crystal & symmetry & system & theory & remark & overall reaction energy per atom removed [eV] \\
\hline
bare CuO(111) & - & reaction Cu* + 2 Hhfac(g) → Cu vacancy holding 2 H + Cu(hfac)2(g) at a top Cu atom (originally bonded to 3 O), 1.39 nm² cell & RPBE//r²SCAN+rVV10 & r2SCAN+rVV10 missed its lab check on which materials etch; another spin state is close in energy; its electronic state is in doubt; r2SCAN+rVV10 distorts this crystal's cell & -0.68 \\
AgCl(100) & - & reaction Ag* + Cl* + 2 PMe3(g) → Ag vacancy + AgCl(PMe3)2(g) at a top Ag atom (originally bonded to 4 Cl), 1.81 nm² surface cell & rev-vdW-DF2//r²SCAN+rVV10 & not checked against measurements; the whole slab distorted, so it may not be the real surface & -0.15 \\
bulk CoCl2 crystal & R-3m & etch reaction CoCl2(s) + 2 PEt3(g) → CoCl2(PEt3)2(g) & r²SCAN+rVV10 & another spin state is close in energy & -0.93 \\
bulk HfF4 crystal & C2/c & etch reaction HfF4(s) + THF(g) → HfF4(THF)(g) & ωB97M-V//r²SCAN+rVV10 & only r2SCAN+rVV10 has a lab check's verdict & 1.68 \\
five-coordinate site of α-AlF3(01-12) & - & reaction Al* + 3 F* + 2 CH4(g) → Al vacancy + AlF(CH3)2(g) + 2 HF(g) at a top Al atom (originally bonded to 5 F), 1.92 nm² surface cell & rev-vdW-DF2//r²SCAN+rVV10 & r2SCAN+rVV10 missed its lab check on which materials etch & 8.39 \\
bulk CuCl2 crystal & C2/m & etch reaction CuCl2(s) + 2 CH3CN(g) → CuCl2(CH3CN)2(g) & RPBE//r²SCAN+rVV10 & only r2SCAN+rVV10 has a lab check's verdict & -0.07 \\
GaF3(01-12) with one added GaF3 unit & - & reaction Ga* + 3 F* + Sn(acac)2(g) → GaF2(acac)(g) + SnF(acac)(g) at the added Ga atom (originally bonded to 6 F), 2.01 nm² cell & rev-vdW-DF2//r²SCAN+rVV10 & r2SCAN+rVV10 missed its lab check on which materials etch & 0.98 \\
surface-fluorinated α-Al2O3(0001), 15.3 F nm⁻² & - & reaction Al* + 3 F* + 2 Hacac(g) → Al vacancy + AlF(acac)2(g) + 2 HF(g) at a top Al atom (originally bonded to 3 O and 3 F), 1.37 nm² surface cell & ωB97M-V//r²SCAN+rVV10 & r2SCAN+rVV10 missed its lab check on which materials etch & 3.49 \\